{"compound": "CaF2-type platinum dialuminide", "system": "(3 1 1)-oriented surface, 14.2 Å film", "method": "GGA-PBEsol", "WF [eV]": 4.43}
{"compound": "YScAu2Ga2", "system": "slab model of the (11-20) surface, about 9 Å thick, with Ag for the outermost Au", "method": "HSE", "WF [eV]": 4.14}
{"compound": "V5Mo4Rh", "space_group": "P4/mmm", "system": "(1 0 1)-oriented surface, 5.9 Å film", "method": "r2SCAN+SOC", "WF [eV]": 3.70}
{"compound": "MoPd5", "space_group": "Cmmm", "system": "(0 1 0)-oriented surface, 5.8 Å film", "method": "GGA-PBEsol", "WF [eV]": 4.60}
{"compound": "Hf6CN5", "space_group": "Cmmm", "system": "(010) surface, 13.6 Å film", "method": "r²SCAN", "WF [eV]": 2.08}
{"compound": "HfTiMoCu", "space_group": "P4mm", "system": "(1 1 0)-oriented surface, 6.9 Å film", "method": "GGA-PBEsol", "WF [eV]": 4.40}
{"compound": "Y5Te", "system": "slab model of the (110) surface, about 13 Å thick", "method": "LDA", "WF [eV]": 3.18}
{"compound": "vanadium(III) sulfide", "space_group": "R-3c", "system": "(10-11)-oriented surface, 9.3 Å film", "method": "TM", "WF [eV]": 5.20}
{"compound": "TiCoAs", "space_group": "Pnma", "system": "(0 1 0)-oriented surface, 7.3 Å film", "method": "r²SCAN", "WF [eV]": 4.35}
{"compound": "Co2SnGe", "space_group": "P21/c", "system": "(001) surface, 13.4 Å film", "method": "r²SCAN", "WF [eV]": 4.50}
{"compound": "Ca5Pb3", "space_group": "P63/mcm", "system": "(10-11)-oriented surface, 10.4 Å film", "method": "GGA-PBEsol", "WF [eV]": 2.90}
{"compound": "ScPt2Zn", "space_group": "P4/mmm", "system": "(1 1 0)-oriented surface, 9.3 Å film", "method": "r²SCAN", "WF [eV]": 4.28}
{"compound": "Sc2Cu2Sn", "space_group": "Cmmm", "system": "(110) surface, 3.9 Å film", "method": "r²SCAN", "WF [eV]": 3.50}
{"compound": "Ag2Cu7", "space_group": "C2/m", "system": "(1 0 0)-oriented surface, 20.8 Å film", "method": "r²SCAN", "WF [eV]": 4.38}
{"compound": "MgV5Ru6", "space_group": "Immm", "system": "(0 0 1)-oriented surface, 18.9 Å film", "method": "r2SCAN+rVV10", "WF [eV]": 4.94}
{"compound": "Mn4FeAl5", "space_group": "P4/mmm", "system": "(101) surface, 11.0 Å film", "method": "GGA-PBEsol", "WF [eV]": 3.97}